silicon at a Σ5 coincidence-site-lattice symmetric tilt boundary in fcc Al, (310) plane and [001] tilt axis, taking the place of aluminum atoms, 0.99 solute atoms per square nanometre by PBEsol + Landauer transport (remark: the same calculation in r2SCAN missed its lab check on pure metals' clean boundaries; may not be converged) -> RA_doped − RA_clean 0.003 fΩ m², specific resistance 0.321 fΩ m², mean electron reflection probability 32.7 %, area-normalized Landauer conductance 1.020 ×10¹⁵ S/m²
ZnInGaO4 [R3m], V on Ga's site, ordered model, charge +2, no free-carrier scattering, 1e20 defects/cm³, averaged over directions by HSE06 (partly with r2SCAN force constants) + T-matrix and Boltzmann transport (remark: the same calculation in r2SCAN missed its lab check on dopants that give free carriers; the defect's scattering is probably a little low; the real, disordered material conducts heat much less well) -> 200 K lattice thermal conductivity 37.6 W/m·K, 400 K lattice thermal conductivity 16.3 W/m·K, 600 K lattice thermal conductivity 10.5 W/m·K
gas-phase reaction Cr(CO)5(NMe3) → Cr(CO)5 + NMe3 by a collision-limit estimate on ωB97M-V//PBE0-D3(BJ) (remark: not checked against measurements) -> log10 of an upper bound on the high-pressure rate constant in s⁻¹ at 200 °C 6.5, log10 of an upper bound on the high-pressure rate constant in s⁻¹ at 300 °C 8.8, log10 of an upper bound on the high-pressure rate constant in s⁻¹ at 400 °C 10.4
WC-type TeZr, after r2SCAN structural relaxation by r2SCAN + Boltzmann transport with a constant mean free path (remark: not checked against measurements; its Fermi surface is small, so slight doping could change this greatly) -> orbital contribution to the transverse MR ratio (3-axis avg., B·λ = 100 T·nm) 2.8 %, orbital contribution to the transverse MR ratio (3-axis avg., B·λ = 1000 T·nm) 130 %, longitudinal orbital magnetoresistance Δρ/ρ at Bℓ = 100 T nm, averaged over three axes 0.61 %, longitudinal orbital magnetoresistance Δρ/ρ at Bℓ = 1000 T nm, averaged over three axes 6.5 %
MoPt2 [Immm], (111) surface orientation, [1-10] transport direction, no grain boundaries, purely diffuse surface scattering by PBEsol + a Boltzmann size-effect model (remark: not checked against measurements; its bulk resistivity comes from a calculation that missed its lab check; the lattice has imaginary phonons at 295 K in one or more functionals) -> 295 K resistivity of a 5 nm-thick film 24.6 μΩ-cm, 295 K resistivity of a 10 nm-thick film 19.7 μΩ-cm, 295 K resistivity of a 20 nm-thick film 17.1 μΩ-cm
a-Si3N4 surface bearing 4.3 NH2 groups and 4.3 NH groups per nm², reaction Mo(CO)6 → Mo(CO)5* + CO at a full inhibitor layer of butyltrihydroxysilane (bound by Si(nBu)(OH)3 + NH2* → SiC4H11O3* + NH3; 3.4 per nm²), simulation cell cross-section 1.16 nm² by HSE06-D3(BJ)//r2SCAN+rVV10 (remark: not checked against measurements; from a constrained structure, not a true saddle; its edge-sharing tetrahedra may be unusually reactive; one patch of a glass that a learned potential made; the slab has a lower form) -> saddle-point energy relative to the isolated reactants 3.94 eV, E_a from the adsorbed state 4.48 eV, ΔE_TS, inhibited minus uninhibited surface, each at its best site 3.46 eV
reaction AlH2Br(g) + e⁻ → AlHBr⁻(g) + H(g) by r2SCAN-D4//ωB97X-D3(BJ) (remark: not checked against measurements) -> thermodynamic threshold (T = 0 K) 1.84 eV
dissociative electron capture by gaseous S(O)H to give SH + O⁻ by r2SCAN-D4//ωB97X-D3(BJ) (remark: not checked against measurements) -> thermodynamic threshold (T = 0 K) 2.89 eV
α-cristobalite SiO2(101) with 4.9 single silanols per nm², band of the bend of OH bonded to Si (mixed with the motion of the slab's own bonds; Si-O stretch of OH bonded to Si; 2 modes per cell) at the reacting site before the step O-H* + InMe3 → O-InMe2* + CH4, 1.6 nm² cell by PBEsol (remark: not checked against measurements; rough, from few k-points) -> per-cell infrared absorption intensity summed over x and y in the surface plane 110 km/mol
hcp Pb [P63/mmc] by PBEsol + Boltzmann transport (remark: the phonons aren't converged; the lattice has imaginary phonons at 295 K in one or more functionals; the mean free path is too short for Boltzmann transport to be reliable) -> phonon-limited electron mean free path at 295 K along the a axis, calculated as ρλ divided by the phonon-limited resistivity 5.66 nm, c-axis electron mean free path at 295 K, ρλ/ρ_ph 5.79 nm, current-weighted electron MFP along a at 295 K 6.22 nm, electron mean free path along [001], weighted by contribution to the current, at 295 K 6.76 nm
diamond cubic Si [Fd-3m], Zn on Si's site next to interstitial Cu, charge +1, spin 1, about C3v symmetry, nucleus: Zn with 4 Si at 2.27 to 2.56 Å and 1 Cu at 2.34 Å, part of the defect, 2.55 Å from the atom with the most spin by PBEsol on HSE06 geometries (remark: the ground state is unsure; probably depends on the cell's size; rough, as it's sensitive to the k-mesh; the isotropic part lacks core polarization) -> isotropic part of the zinc-67 hyperfine coupling -0.93 MHz, axial hyperfine parameter b(⁶⁷Zn) (where A∥ = a + 2b) -2.33 MHz
gas-phase dissociative ionization e⁻ + GeMe(NH2) → GeMe + NH2⁺ + 2 e⁻ by B2GP-PLYP-D3(BJ)//ωB97X-D3(BJ) (remark: not checked against measurements) -> thermodynamic threshold (T = 0 K) 14.86 eV
SiO(ads) → O(ads) + Si(ads) on δ-Ni2Si(100) (Ni-terminated, cell axes b < a < c) by optB88-vdW//rev-vdW-DF2 (remark: the same calculation in rev-vdW-DF2 missed its lab check) -> forward barrier E_a,fwd, referenced to the adsorbed reactant 0.79 eV, TS energy vs. gas-phase reactant -1.54 eV
one Al atom adsorbed on the Ta-terminated side of a clean θ-TaN(0001) slab by rev-vdW-DF2 -> nearest-neighbour distance to Ta at the preferred adsorption site 2.71 Å, adsorption height at the most stable site, measured from the clean surface's topmost atom 2.09 Å, Bader charge at the lowest-energy site 0.02 e, absolute Hirshfeld spin moment of the adatom at its most stable site 0.00 μB
OH-covered Cu2O(100) (5.6 bridging OH per nm²), a model for native Cu oxide, reaction O-H* + RuCpEt(CO)2 → O-RuEt(CO)2* + CpH (RuCpEt(CO)2 = dicarbonyl(cyclopentadienyl)(ethyl)ruthenium), 1.43 nm² surface unit cell, gas-phase pressure of 10 Pa by transition-state theory on optB88-vdW//r2SCAN+rVV10 (remark: r2SCAN+rVV10 missed its lab check on sticking probabilities; a higher saddle may lie on the way) -> Arrhenius E_a of the reaction from the adsorbed state at 250 °C 1.26 eV, log k (base 10, k in s⁻¹) for the surface reaction from the adsorbed state at 250 °C -0.2, decadic logarithm of the reverse reaction rate constant, k in s⁻¹, at 250 °C 10.9, log10 γ (γ = reaction probability per collision) at 250 °C -10.7
amorphous oxide of Ga and Zn in the atomic ratio 1:1, Ga atom (bonded to 4 O; 3.31 Å from the defect) at an O vacancy (charge +2; the missing O was bonded to 1 Ga and 3 Zn; nearest metals Zn at 2.0 Å, Zn at 2.3 Å, Zn at 2.5 Å, Ga at 3.2 Å and Ga at 3.2 Å) by r2SCAN (remark: such values missed their lab check; a learned potential made the glass; includes a lasting rearrangement of the glass) -> ⁷¹Ga QCC (C_Q) -27.9 MHz, asymmetry η_Q of the quadrupole coupling tensor 0.44